Calculated properties

r2SCAN gives LaPdAg2In4 [R-3m] a states at the Fermi level per eV per atom of its element (La 5d) of 0.85, a states at the Fermi level per eV per atom of its element (La 4f) of 0.13, a states at the Fermi level per eV per atom of its element (Pd 4d) of 0.20, a states at the Fermi level per eV per atom of its element (Ag 4d) of 0.064, a states at the Fermi level per eV per atom of its element (In 5s) of 0.046 and a states at the Fermi level per eV per atom of its element (In 5p) of 0.44.

r2SCAN predicts that Ti3Al4C6 [R-3m] has a states at the Fermi level per eV per atom of its element (Ti 3d) of 0.22, a states at the Fermi level per eV per atom of its element (Al 3p) of 0.017 and a states at the Fermi level per eV per atom of its element (C 2p) of 0.21.

r²SCAN+rVV10 predicts that C₉H₁₆N₂O₃ [P-1, #2] has a nearest neighbours (H–O) of 1.01 Å, a nearest neighbours (C–H) of 1.09 Å, a nearest neighbours (C–O) of 1.25 Å, a nearest neighbours (C–N) of 1.34 Å and a nearest neighbours (C–C) of 1.37 Å.

r2SCAN predicts that Bi₇C₁₂Fe₈Pr₂₁ [Fm-3m, #225] has a plasma frequency of 0.89 eV, a rms Fermi velocity of 1.31 ×10⁵ m/s and a resistivity times mean free path of 86.7 ×10⁻¹⁶ Ω m².